{"compound": "intermetallic Pt4Pb", "space_group": "#87", "method": "HSE12s", "density of electronic states g(E) within roughly 0.2 eV on either side of the Fermi level [states/eV per atom]": 0.486, "C11 [GPa]": 237.4, "C12 [GPa]": 207.6, "C13 [GPa]": 193.2, "C33 [GPa]": 220.7, "C44 [GPa]": 7.50}
{"compound": "Ge3S4Te2", "space_group": "P-3m1", "system": "on the lattice of Hf3S4Te2", "method": "LDA (VWN)", "density of electronic states g(E) within roughly 0.2 eV on either side of the Fermi level [states/eV per atom]": 0.677}
{"compound": "Ta3TiCN3", "space_group": "P4mm", "method": "r2SCAN", "density of electronic states g(E) within roughly 0.2 eV on either side of the Fermi level [states/eV per atom]": 0.389}
{"compound": "Mg2Rh4GaSi", "space_group": "P4/mmm", "method": "HSE06", "density of electronic states g(E) within roughly 0.2 eV on either side of the Fermi level [states/eV per atom]": 0.142}
{"compound": "cerium iron germanide CeFeGe3", "space_group": "#107", "system": "at 5 GPa", "method": "LDA", "remark": "doubtful: the average over energy may be far from the value at the Fermi level itself, and can even change the other way", "density of electronic states g(E) within roughly 0.2 eV on either side of the Fermi level [states/eV per atom]": 0.957}
{"compound": "zirconium tungsten carbide Zr2W2C3", "space_group": "#166", "method": "MS-B86bl", "density of electronic states g(E) within roughly 0.2 eV on either side of the Fermi level [states/eV per atom]": 0.359}
{"compound": "In2Ga3As3Bi2", "space_group": "#160", "method": "optB86b-vdW", "density of electronic states g(E) within roughly 0.2 eV on either side of the Fermi level [states/eV per atom]": 0.125}
{"compound": "Hf4CN3", "space_group": "#65", "method": "M06-SX", "density of electronic states g(E) within roughly 0.2 eV on either side of the Fermi level [states/eV per atom]": 0.198}
{"compound": "B19 NbPt", "system": "sheared by +3.6% between the [010] and [001] axes", "method": "PBEsol", "density of electronic states g(E) within roughly 0.2 eV on either side of the Fermi level [states/eV per atom]": 0.851, "Fermi velocity averaged over the Fermi surface [10⁵ m/s]": 4.044, "E_strained − E_unstrained [meV per atom]": 5.191, "shear stress τ [GPa]": 2.892}
{"compound": "intermetallic Mg5Au", "space_group": "#123", "method": "SCAN", "density of electronic states g(E) within roughly 0.2 eV on either side of the Fermi level [states/eV per atom]": 0.354}
{"compound": "magnesium tungsten fluoride MgWF6", "space_group": "#225", "method": "rSCAN", "remark": "doubtful: the average over energy may be far from the value at the Fermi level itself, and can even change the other way", "density of electronic states g(E) within roughly 0.2 eV on either side of the Fermi level [states/eV per atom]": 1.817}
{"compound": "ordered Ge0.5Sn0.5", "space_group": "#53", "method": "r2SCAN", "density of electronic states g(E) within roughly 0.2 eV on either side of the Fermi level [states/eV per atom]": 0.068}
{"compound": "ordered NbAs0.25P0.75", "space_group": "#5", "system": "(001) in-plane biaxial strain of +1.5%, no out-of-plane cell relaxation", "method": "r2SCAN", "density of electronic states g(E) within roughly 0.2 eV on either side of the Fermi level [states/eV per atom]": 0.120, "E_strained − E_unstrained [meV per atom]": 10.28, "average in-plane stress (tensile positive) [GPa]": 6.428}
{"compound": "titanium tantalum silicide TiTaSi", "space_group": "#129", "method": "r2SCAN", "density of electronic states g(E) within roughly 0.2 eV on either side of the Fermi level [states/eV per atom]": 0.507}
{"compound": "zirconium ruthenium germanide Zr2RuGe", "space_group": "#11", "method": "HSEsol", "density of electronic states g(E) within roughly 0.2 eV on either side of the Fermi level [states/eV per atom]": 0.271}
{"compound": "intermetallic ScRhNiIn", "space_group": "#216", "method": "HSEsol", "density of electronic states g(E) within roughly 0.2 eV on either side of the Fermi level [states/eV per atom]": 0.570, "Fermi velocity averaged over the Fermi surface [10⁵ m/s]": 5.327}